Relaxed structures from a DFT study of interstitial O near the interface of SiO2 on Si3N4

They can include metastable forms and reference structures, such as a clean host or a free molecule. Learned potentials proposed many of the starting structures, and made any amorphous part.

A periodic cell (H11N81O76Si97, charge -2), relaxed in r2SCAN:
265
Lattice="11.3 0 0 0 11.3 0 0.0291 0.0511 25.4063" pbc="T T T"
Si 1.164 8.049 -0.001
O 10.763 1.822 0.134
Si 2.633 10.677 0.094
O 6.432 10.204 0.199
N 1.89 6.565 0.339
Si 6.905 8.655 0.32
O 9.058 5.892 0.36
N 10.816 7.856 0.432
O 10.479 10.538 0.381
Si 9.242 1.722 0.457
Si 1.098 1.833 0.73
O 5.08 5.961 0.744
N 4.259 8.398 0.907
N 1.706 9.417 0.865
Si 6.107 4.791 1.064
N 3.821 11.258 1.143
Si 3.402 3.73 1.188
N 8.36 2.9 1.315
Si 5.488 10.878 1.292
Si 10.076 6.612 1.393
O 2.571 2.386 1.512
N 6.211 1.032 1.677
N 5.045 3.517 1.673
N 9.035 0.544 1.91
Si 1.591 6.122 1.915
N 6.701 8.005 1.912
Si 10.586 11.138 1.928
N 11.263 5.48 1.958
N 0.539 1.039 2.228
Si 7.71 1.492 2.226
N 2.733 4.901 2.27
N 7.165 5.242 2.387
Si 5.037 8.444 2.375
Si 1.361 9.236 2.55
Si 5.47 2.192 2.705
Si 8.081 3.828 2.721
Si 7.438 6.892 2.941
N 9.203 7.063 2.907
N 11.042 9.794 2.902
N 5.22 10.083 2.855
Si 3.791 11.052 2.896
N 1.518 7.559 3.026
H 10.336 9.066 2.96
N 7.038 2.583 3.448
Si 11.018 4.627 3.424
H 3.668 6.909 3.495
N 2.396 10.235 3.52
N 4.298 1.301 3.679
N 9.521 3.86 3.696
N 4.428 7.522 3.738
Si 0.7 1.747 3.793
N 0.915 3.463 3.757
Si 2.432 4.251 3.805
H 9.683 1.675 3.973
N 10.47 1.345 4.504
Si 9.7 6.708 4.543
N 11.213 6.007 4.632
N 6.871 7.319 4.606
N 2.472 5.691 4.69
Si 1.387 6.936 4.666
N 1.932 1.181 4.938
N 3.452 3.543 5.005
Si 3.51 1.881 5.113
Si 1.894 10.755 5.085
H 7.389 2.5 5.194
N 8.522 5.533 5.18
Si 5.283 7.21 5.162
Si 9.079 3.97 5.408
N 0.341 10.417 5.697
Si 10.304 0.327 5.791
Si 3.323 5.003 5.939
Si 7.829 6.814 5.945
N 9.297 7.779 5.867
N 8.06 2.71 5.955
N 4.881 5.679 6.054
N 1.884 7.706 6.188
N 3.08 10.163 6.245
H 10.99 4.826 6.279
N 8.939 10.694 6.294
H 5.565 10.698 6.435
N 10.275 4.172 6.585
N 5.1 8.287 6.572
N 4.17 1.552 6.715
Si 3.38 8.537 6.769
Si 9.314 9.089 6.895
Si 4.286 11.148 6.972
N 10.752 0.86 7.341
N 2.282 5.182 7.365
Si 5.808 5.28 7.449
N 7.033 6.553 7.432
Si 0.381 10.65 7.388
Si 7.484 2.499 7.542
N 6.079 3.552 7.677
Si 1.841 6.813 7.715
N 7.722 9.17 7.776
Si 8.003 10.903 7.761
N 6.818 0.877 7.939
Si 6.352 8.142 7.856
N 10.778 9.306 7.976
Si 4.686 2.561 8.094
N 1.65 0.213 8.178
Si 10.287 3.785 8.206
N 0.619 3.157 8.314
N 3.177 7.708 8.317
Si 0.552 1.497 8.428
N 8.942 2.73 8.512
Si 1.98 4.083 8.631
N 4.236 10.851 8.714
N 3.291 3.117 8.909
N 4.915 5.556 8.871
N 0.611 6.976 8.952
Si 5.68 0.385 9.244
N 8.894 11.184 9.213
Si 0.263 8.624 9.311
Si 4.301 7.035 9.436
N 10.242 4.873 9.546
N 5.629 8.159 9.48
Si 2.624 10.974 9.452
Si 9.419 1.486 9.6
H 5.291 5.008 9.636
N 5.112 1.869 9.732
N 1.72 9.557 9.901
N 11.101 1.283 9.998
H 9.342 4.95 9.997
N 1.714 4.845 10.175
Si 0.255 5.756 10.189
N 6.479 10.667 10.324
Si 3.584 2.311 10.43
N 2.434 1.004 10.699
Si 8.065 11.199 10.693
Si 5.871 9.156 10.849
N 10.913 8.708 10.907
N 8.452 1.6 11.007
N 3.859 6.517 11.041
H 8.799 7.078 11.047
Si 0.668 0.88 11.391
Si 2.927 5.041 11.358
Si 1.181 9.233 11.486
N 3.676 3.496 11.731
N 11.166 6.266 11.84
Si 9.981 7.563 11.774
N 4.466 9.2 11.924
O 7.035 8.759 11.957
Si 3.763 7.659 12.321
N 0.951 10.695 12.307
N 8.706 10.772 12.26
N 2.037 8.031 12.428
Si 9.09 1.186 12.515
N 10.79 1.612 12.628
O 2.231 5.43 12.794
O 5.627 4.759 12.929
Si 1.147 6.628 12.944
Si 7.431 9.96 13.022
N 6.084 11.087 13.058
Si 4.541 3.562 13.262
N 9.619 8.183 13.334
Si 4.606 10.265 13.327
H 10.18 9.01 13.522
O 5.425 2.271 13.62
O 3.264 11.156 13.557
O 8.054 1.645 13.713
N 4.664 7.066 13.758
Si 1.7 10.768 13.83
Si 6.021 5.983 13.912
O 7.469 6.771 13.896
Si 6.514 1.162 13.985
Si 0.133 1.913 14.156
O 1.244 3.079 14.179
O 0.824 6.896 14.529
Si 8.416 7.964 14.533
O 3.627 3.775 14.637
O 0.913 0.581 14.664
O 1.523 9.442 14.707
N 7.563 9.461 14.677
N 4.84 9.555 14.909
O 10.301 2.265 15.233
O 6.211 5.172 15.316
Si 4.517 7.924 15.252
Si 2.267 3.315 15.429
O 6.382 0.546 15.499
Si 1.528 8.03 15.478
Si 6.264 10.205 15.663
O 3.049 7.62 15.834
O 9.113 7.769 15.975
O 2.438 1.909 16.278
O 5.63 7.398 16.341
O 1.528 4.395 16.44
Si 6.324 5.961 16.721
Si 10.261 2.044 16.831
O 10.503 5.803 16.851
O 0.833 8.257 16.909
O 8.753 1.614 17.141
O 0.089 0.991 17.283
O 7.817 6.098 17.344
Si 9.295 6.797 17.254
O 6.081 9.977 17.269
Si 1.699 0.931 17.408
Si 0.242 4.701 17.431
O 1.974 10.609 17.495
O 10.619 3.395 17.608
O 5.452 5.094 17.726
Si 1.237 9.279 18.128
Si 7.969 1.803 18.537
O 4.655 2.834 18.575
O 7.269 3.264 18.605
O 6.822 0.72 18.651
O 9.648 7.532 18.661
Si 5.804 10.799 18.657
O 2.239 1.606 18.78
Si 5.808 3.948 18.802
O 11.104 9.708 18.758
O 4.359 0.205 18.863
O 0.687 5.156 18.893
O 2.16 8.464 19.198
Si 3.778 1.667 19.285
Si 9.96 8.868 19.557
O 9.058 1.483 19.672
O 8.548 9.629 19.739
O 6.033 9.864 19.959
O 5.833 4.747 20.189
O 3.862 6.604 20.252
Si 0.776 5.063 20.517
Si 2.555 7.551 20.516
O 3.796 2.067 20.846
O 1.879 3.906 20.785
O 1.321 6.555 20.902
Si 7.384 9.879 20.87
Si 4.891 5.678 21.132
O 10.534 8.729 21.066
Si 8.982 1.017 21.228
O 10.633 4.659 21.207
O 7.647 0.089 21.464
O 10.207 0.049 21.6
Si 3.11 3.3 21.664
O 2.949 8.559 21.727
O 9.029 2.454 21.965
O 4.096 4.549 21.979
O 5.836 6.624 21.997
O 7.332 8.756 22.021
Si 10.812 9.946 22.148
O 1.089 10.268 22.233
Si 10.053 3.646 22.402
O 0.077 2.924 22.922
Si 6.849 7.468 22.939
Si 2.214 9.341 22.946
O 2.597 2.682 23.046
O 8.116 6.514 23.296
O 1.613 5.086 23.45
O 10.15 9.463 23.524
O 9.311 4.356 23.64
Si 1.35 3.471 23.734
O 1.354 8.269 23.804
O 3.79 6.753 23.985
O 3.127 10.163 23.994
Si 8.344 5.375 24.449
N 6.173 7.867 24.429
Si 2.679 5.705 24.525
H 8.502 1.317 24.695
O 6.975 4.707 25.028
O 3.462 4.397 25.092
Si 9.988 9.229 25.128
O 1.703 0.692 25.153
Si 4.75 7.315 25.221
O 1.183 3.359 25.297
O 8.491 8.791 25.386

A periodic cell (H11N81O76Si97, charge +2), relaxed in r2SCAN:
265
Lattice="11.3 0 0 0 11.3 0 0.0291 0.0511 25.4063" pbc="T T T"
O 1.677 6.067 0.067
O 6.328 10.094 0.136
Si 6.864 8.56 0.216
O 8.959 5.902 0.301
Si 1.135 7.978 0.286
Si 3.219 9.81 0.297
O 10.395 10.514 0.28
N 10.765 7.815 0.48
Si 9.651 2.304 0.635
O 4.934 5.886 0.79
N 4.046 8.314 0.805
O 11.176 2.844 0.901
N 1.65 9.505 0.926
Si 1.176 1.812 0.952
Si 6.105 4.791 1.065
N 3.854 11.166 1.108
Si 3.54 3.583 1.177
N 8.355 3.168 1.289
Si 5.577 10.891 1.288
Si 9.937 6.593 1.365
O 2.605 2.307 1.511
N 6.32 1.018 1.645
Si 1.436 5.588 1.6
N 5.126 3.447 1.682
N 9.254 0.931 1.753
N 6.555 7.921 1.793
Si 10.485 11.121 1.804
N 11.1 5.369 1.911
Si 7.799 1.661 2.049
N 1.523 7.242 2.13
N 0.677 0.723 2.18
N 2.708 4.702 2.165
N 7.073 5.286 2.424
Si 4.976 8.398 2.353
Si 1.229 9.739 2.572
Si 5.567 2.147 2.743
Si 8.044 3.934 2.809
N 5.238 10.024 2.801
Si 7.349 6.927 2.936
N 9.121 7.102 2.852
N 10.845 9.872 2.886
Si 3.85 11.058 2.915
H 10.262 9.047 2.975
N 1.411 7.943 3.157
N 7.111 2.576 3.402
Si 10.962 4.598 3.466
H 3.705 6.753 3.468
N 2.46 10.297 3.586
N 4.357 1.29 3.658
N 0.874 3.415 3.696
N 4.333 7.515 3.689
Si 0.699 1.68 3.825
N 9.486 3.864 3.766
Si 2.392 4.211 3.782
H 9.732 1.934 4.129
N 10.454 1.294 4.427
N 11.18 6.089 4.506
Si 9.632 6.764 4.497
N 2.433 5.709 4.564
N 6.806 7.405 4.555
Si 1.357 6.942 4.796
N 1.966 1.196 4.906
N 3.434 3.561 4.949
Si 3.545 1.899 5.121
N 8.438 5.595 5.079
H 7.447 2.466 5.216
Si 5.229 7.257 5.159
Si 1.925 10.78 5.185
Si 9.016 4.067 5.488
N 0.343 10.438 5.663
Si 10.276 0.331 5.78
N 9.267 7.812 5.812
Si 3.293 5.037 5.896
Si 7.776 6.881 5.906
N 8.085 2.733 5.972
N 4.848 5.705 5.988
N 1.874 7.705 6.227
N 3.091 10.162 6.274
N 8.918 10.7 6.265
H 5.568 10.706 6.387
H 10.723 5.206 6.497
N 5.072 8.309 6.553
N 4.185 1.562 6.679
N 10.132 4.411 6.694
Si 3.376 8.547 6.839
Si 9.295 9.106 6.891
Si 4.316 11.158 6.983
N 10.739 0.879 7.301
N 2.258 5.181 7.3
Si 5.78 5.289 7.415
N 6.997 6.569 7.372
Si 0.348 10.663 7.389
Si 7.473 2.506 7.565
N 6.063 3.565 7.623
N 7.705 9.173 7.736
Si 1.838 6.797 7.769
Si 7.988 10.917 7.76
N 6.8 0.889 7.917
Si 6.342 8.151 7.871
N 10.761 9.295 7.933
N 1.632 0.229 8.139
Si 4.68 2.577 8.097
N 0.579 3.183 8.241
Si 10.247 3.823 8.271
N 3.179 7.689 8.337
Si 0.531 1.519 8.416
N 8.934 2.729 8.509
Si 1.958 4.081 8.603
N 4.228 10.864 8.697
N 4.896 5.554 8.833
N 3.261 3.103 8.867
N 0.57 6.961 8.926
N 8.89 11.184 9.191
Si 5.673 0.393 9.255
Si 0.233 8.62 9.303
Si 2.594 10.983 9.439
Si 4.315 7.022 9.466
N 5.63 8.156 9.468
Si 9.406 1.485 9.612
N 10.221 4.873 9.614
H 5.265 4.978 9.583
N 5.102 1.888 9.705
N 1.692 9.558 9.856
N 11.093 1.298 9.974
N 1.728 4.867 10.129
H 9.393 4.818 10.191
Si 0.251 5.755 10.216
N 6.479 10.656 10.293
Si 3.564 2.314 10.421
N 2.416 1.006 10.662
Si 8.063 11.185 10.691
N 10.899 8.695 10.887
Si 5.872 9.152 10.86
N 8.433 1.591 10.994
N 3.876 6.503 11.044
H 8.796 7.053 11.036
Si 0.644 0.876 11.392
Si 2.931 5.032 11.352
Si 1.176 9.221 11.468
N 3.667 3.488 11.707
N 11.171 6.265 11.84
Si 9.967 7.549 11.772
O 7.054 8.75 11.927
N 4.468 9.19 11.911
N 8.714 10.764 12.239
Si 3.769 7.652 12.331
N 0.953 10.686 12.276
N 2.036 8.019 12.396
Si 9.08 1.182 12.511
N 10.781 1.61 12.605
O 2.223 5.415 12.772
O 5.601 4.749 12.931
Si 1.152 6.621 12.946
Si 7.445 9.944 13.013
N 6.094 11.07 13.034
Si 4.53 3.542 13.261
N 9.613 8.165 13.325
Si 4.61 10.26 13.326
H 10.195 8.969 13.542
O 3.257 11.138 13.53
O 5.41 2.244 13.582
O 8.044 1.644 13.693
N 4.651 7.063 13.761
Si 1.696 10.749 13.815
Si 6.001 5.963 13.927
O 7.453 6.749 13.914
Si 6.508 1.152 13.969
Si 0.109 1.895 14.151
O 1.204 3.073 14.189
O 0.843 6.881 14.525
Si 8.416 7.941 14.531
O 0.889 0.556 14.635
O 3.604 3.738 14.62
O 1.516 9.423 14.691
N 7.577 9.445 14.655
N 4.85 9.555 14.904
O 10.256 2.205 15.219
O 6.157 5.153 15.336
Si 4.52 7.927 15.259
Si 2.255 3.273 15.424
O 6.39 0.535 15.48
Si 1.533 8.018 15.479
Si 6.294 10.192 15.634
O 3.055 7.632 15.853
O 9.137 7.77 15.963
O 2.421 1.844 16.236
O 5.643 7.404 16.337
O 1.542 4.342 16.469
Si 6.334 5.968 16.72
Si 10.233 1.996 16.817
O 10.517 5.768 16.799
O 0.818 8.214 16.907
O 8.733 1.576 17.179
Si 9.316 6.764 17.212
O 6.183 9.944 17.24
O 0.066 0.944 17.265
O 7.844 6.072 17.3
Si 1.673 0.876 17.366
Si 0.221 4.654 17.4
O 1.95 10.553 17.508
O 10.6 3.351 17.588
O 5.505 5.16 17.81
Si 1.184 9.24 18.121
O 4.687 2.779 18.285
Si 7.966 1.773 18.576
O 9.67 7.465 18.648
Si 5.825 10.754 18.599
O 4.368 0.148 18.702
O 6.828 0.682 18.734
O 2.253 1.569 18.72
O 7.268 3.237 18.682
Si 5.78 3.888 18.747
O 11.046 9.701 18.722
O 0.59 5.126 18.897
Si 3.833 1.637 19.057
O 2.012 8.388 19.273
Si 9.954 8.808 19.52
O 9.055 1.426 19.722
O 8.528 9.517 19.783
O 5.987 9.805 19.915
O 5.589 4.521 20.225
O 3.734 6.508 20.26
Si 0.69 4.927 20.489
Si 2.413 7.433 20.536
O 3.964 2.126 20.599
O 1.788 3.752 20.703
Si 7.318 9.79 20.835
O 1.242 6.38 21.01
O 10.605 8.692 21.022
Si 4.726 5.544 21.115
Si 8.919 0.919 21.25
O 10.605 4.465 21.269
Si 3.085 3.158 21.456
O 7.617 11.259 21.502
O 10.185 11.294 21.675
O 2.802 8.368 21.825
O 8.858 2.347 22.036
O 5.695 6.456 22.014
O 7.193 8.653 21.993
O 3.86 4.49 22.054
Si 10.796 9.872 22.133
Si 9.969 3.472 22.414
O 1.052 10.166 22.485
O 2.598 2.239 22.683
Si 6.739 7.349 22.843
O 11.181 2.533 22.937
Si 2.18 9.172 23.068
O 8.027 6.434 23.234
Si 1.337 2.68 23.547
O 10.095 9.275 23.469
O 1.456 4.365 23.646
O 9.31 4.277 23.679
O 3.649 6.469 23.996
O 1.447 8.133 24.101
O 3.252 9.911 24.064
Si 2.636 5.242 24.308
Si 8.287 5.318 24.381
N 6.061 7.747 24.385
H 9.52 1.875 24.678
O 1.433 1.627 24.791
O 3.457 4.062 25.045
O 6.879 4.74 25.002
Si 4.661 7.129 25.125
Si 9.955 9.149 25.051
O 8.454 8.726 25.386

A periodic cell (H11N81O76Si97, charge -1, net moment 1 μB), relaxed in r2SCAN:
265
Lattice="11.3 0 0 0 11.3 0 0.0291 0.0511 25.4063" pbc="T T T"
O 8.541 6.402 0.089
O 6.181 10.117 0.081
Si 6.89 8.652 0.208
N 10.644 7.969 0.337
Si 3.206 9.7 0.312
O 10.626 10.691 0.285
N 1.725 6.453 0.354
Si 9.622 2.21 0.65
O 5.057 5.905 0.768
N 4.174 8.329 0.821
O 11.093 2.845 0.872
N 1.668 9.232 0.883
Si 6.164 4.751 1.049
Si 1.19 1.989 1.055
O 10.47 5.339 1.101
Si 9.713 6.785 1.149
N 3.755 11.131 1.091
N 8.322 3.072 1.288
Si 3.52 3.826 1.332
Si 5.492 10.907 1.272
N 6.296 1.007 1.617
O 2.561 2.569 1.692
N 5.128 3.474 1.691
N 9.278 0.833 1.813
N 6.643 7.973 1.797
Si 10.669 11.141 1.892
Si 1.625 6.103 1.993
Si 7.801 1.571 2.085
N 0.175 5.179 2.087
N 0.734 0.872 2.241
N 2.865 4.983 2.387
N 7.164 5.262 2.382
Si 5.044 8.405 2.366
Si 1.313 9.161 2.583
Si 5.55 2.136 2.721
Si 8.091 3.876 2.797
N 9.163 7.119 2.81
N 10.992 9.753 2.828
N 5.208 10.043 2.789
Si 7.396 6.914 2.923
H 10.262 9.055 2.932
Si 3.757 11.003 2.887
N 1.479 7.508 3.083
N 7.104 2.536 3.411
H 3.71 6.802 3.455
N 2.399 10.145 3.512
N 4.33 1.252 3.619
Si 11.062 4.5 3.586
N 4.433 7.468 3.685
N 9.541 3.782 3.753
Si 0.785 1.642 3.873
N 0.983 3.359 3.877
Si 2.474 4.213 3.876
H 9.804 1.859 4.124
N 10.524 1.232 4.453
Si 9.693 6.703 4.452
N 11.189 5.966 4.643
N 6.857 7.37 4.553
Si 1.378 6.886 4.747
N 2.451 5.637 4.759
N 2.033 1.085 4.93
N 3.529 3.502 5.015
N 8.466 5.538 5.032
Si 3.585 1.834 5.122
Si 1.944 10.665 5.118
H 7.475 2.405 5.212
Si 5.281 7.194 5.161
Si 9.044 4.011 5.468
N 0.375 10.367 5.674
Si 10.336 0.274 5.799
N 9.314 7.758 5.784
Si 7.836 6.827 5.884
N 8.124 2.671 5.962
Si 3.362 4.967 5.987
N 4.92 5.65 6.018
N 1.89 7.673 6.223
N 3.139 10.095 6.224
N 8.974 10.642 6.273
H 5.628 10.662 6.283
H 10.735 5.137 6.466
N 5.119 8.25 6.56
N 4.254 1.492 6.674
N 10.127 4.363 6.703
Si 3.405 8.489 6.81
Si 9.355 9.041 6.875
Si 4.382 11.08 6.919
N 10.786 0.809 7.332
N 2.331 5.144 7.385
Si 5.861 5.237 7.424
N 7.072 6.523 7.368
Si 0.41 10.602 7.389
Si 7.531 2.439 7.56
N 6.128 3.512 7.623
N 7.765 9.114 7.745
Si 1.865 6.762 7.756
Si 8.066 10.855 7.772
N 6.871 0.814 7.895
Si 6.391 8.101 7.861
N 10.81 9.236 7.934
N 1.685 0.167 8.143
Si 4.732 2.526 8.073
N 0.629 3.121 8.219
Si 10.291 3.752 8.259
N 3.215 7.65 8.327
Si 0.578 1.452 8.454
N 8.985 2.656 8.515
Si 1.996 4.018 8.628
N 4.315 10.764 8.626
N 4.977 5.514 8.845
N 3.327 3.07 8.87
N 0.609 6.916 8.94
Si 5.72 0.33 9.203
N 8.946 11.124 9.222
Si 0.283 8.58 9.307
Si 4.346 6.976 9.443
Si 2.684 10.916 9.412
N 5.667 8.105 9.468
Si 9.468 1.433 9.647
N 10.245 4.82 9.6
H 5.321 4.933 9.601
N 5.188 1.837 9.661
N 1.738 9.505 9.861
N 11.151 1.296 10.021
H 9.435 4.712 10.193
N 1.725 4.795 10.153
Si 0.266 5.709 10.204
N 6.498 10.611 10.288
Si 3.65 2.229 10.395
N 2.624 0.877 10.598
Si 8.074 11.15 10.689
Si 5.866 9.122 10.843
N 10.913 8.688 10.881
N 8.411 1.553 10.98
N 3.873 6.473 11.026
H 8.804 7.051 11.021
Si 2.937 4.988 11.338
Si 0.749 1.071 11.512
Si 1.169 9.267 11.466
N 3.695 3.451 11.687
N 11.168 6.244 11.827
Si 9.98 7.544 11.753
N 4.446 9.173 11.893
O 7.008 8.721 11.96
Si 3.742 7.636 12.297
N 0.928 10.723 12.273
N 8.651 10.751 12.273
N 2.026 8.023 12.4
Si 8.986 1.179 12.536
N 10.607 1.624 12.68
O 2.235 5.412 12.76
Si 1.152 6.614 12.919
O 5.589 4.715 12.961
Si 7.376 9.944 13.014
N 6.027 11.066 13.037
Si 4.474 3.533 13.263
N 9.603 8.159 13.313
Si 4.55 10.25 13.304
H 10.143 9.002 13.492
O 3.225 11.144 13.559
O 7.921 1.664 13.693
O 5.296 2.221 13.66
N 4.635 7.048 13.746
Si 1.644 10.8 13.8
Si 5.986 5.958 13.917
O 7.442 6.738 13.899
Si 6.417 1.138 13.983
Si 0.031 1.931 14.143
O 1.091 3.151 14.236
O 0.813 6.879 14.499
Si 8.392 7.947 14.505
O 0.861 0.613 14.649
O 3.533 3.784 14.614
N 7.524 9.434 14.659
O 1.458 9.459 14.677
N 4.8 9.547 14.895
Si 4.473 7.922 15.227
O 10.21 2.242 15.262
O 6.165 5.178 15.344
Si 2.181 3.333 15.421
Si 1.487 8.043 15.429
O 6.327 0.515 15.497
Si 6.236 10.175 15.639
O 3.003 7.639 15.818
O 9.088 7.781 15.957
O 2.381 1.915 16.25
O 5.591 7.433 16.33
O 1.495 4.399 16.501
Si 6.29 6.01 16.718
Si 10.205 2.031 16.842
O 10.444 5.796 16.832
O 0.768 8.249 16.861
O 8.708 1.592 17.199
Si 9.261 6.815 17.234
O 0.036 0.982 17.3
O 6.126 9.968 17.264
Si 1.644 0.925 17.354
Si 0.169 4.694 17.426
O 7.778 6.14 17.356
O 1.928 10.599 17.457
O 10.561 3.384 17.628
O 5.411 5.195 17.761
Si 1.15 9.289 18.056
O 4.631 2.84 18.347
Si 7.92 1.85 18.568
O 7.215 3.309 18.601
Si 5.8 10.81 18.614
O 4.343 0.202 18.735
O 6.798 0.745 18.733
O 2.216 1.589 18.729
Si 5.737 3.963 18.734
O 9.628 7.544 18.656
O 11.022 9.76 18.675
O 0.528 5.185 18.916
Si 3.783 1.682 19.103
O 1.985 8.447 19.194
Si 9.937 8.898 19.512
O 8.99 1.606 19.747
O 8.52 9.631 19.755
O 5.992 9.905 19.955
O 3.683 6.548 20.109
O 5.66 4.673 20.184
Si 0.674 5.012 20.511
Si 2.402 7.498 20.456
O 3.893 2.165 20.643
O 1.777 3.841 20.697
Si 7.344 9.9 20.851
Si 4.707 5.67 21.028
O 1.222 6.483 20.969
O 10.588 8.823 21.016
Si 8.95 1.062 21.265
O 10.613 4.564 21.324
O 7.671 0.064 21.52
Si 3.074 3.278 21.479
O 10.26 0.156 21.559
O 2.839 8.456 21.703
O 5.553 6.723 21.888
O 3.903 4.596 21.951
O 7.239 8.753 21.993
O 8.928 2.455 22.105
Si 10.833 10.04 22.091
O 1.113 10.289 22.366
Si 10.018 3.598 22.522
O 2.612 2.463 22.769
Si 6.689 7.434 22.777
O 7.86 6.327 22.981
Si 2.162 9.203 22.96
O 11.243 2.705 23.071
O 10.08 9.586 23.445
Si 1.399 2.936 23.695
O 9.34 4.434 23.749
O 1.45 4.618 23.744
O 1.241 8.147 23.786
O 3.659 6.556 24.036
O 3.205 9.804 24.063
Si 8.169 5.418 24.296
N 6.133 7.78 24.365
Si 2.519 5.508 24.592
H 9.453 1.793 24.688
O 1.584 1.867 24.903
O 6.888 4.647 24.954
Si 9.962 9.432 25.041
Si 4.728 7.157 25.136
O 3.349 4.252 25.198
Si 1.023 7.985 25.38
O 8.429 9.172 25.39
